First-principles data

According to PET-OMat-S (machine-learned potential), Heusler GaMnCo$_{2}$ (Fm-3m) has an average volume per atom of 11.5 Å3/atom.

At the PET-OMat-S (machine-learned potential) level, MnIr3 (P4/mmm) (+0.75% biaxial strain in the (110) plane) (remark: not the ground state) shows an average volume per atom of 14.1 Å3/atom.

At the r2SCAN+rVV10 level, Mg6HgS6Se (R3m) shows an average volume per atom of 23.4 Å3/atom.

According to DFT-r2SCAN, In4P2AsSb (P3m1) has an average volume per atom of 28.7 Å3/atom.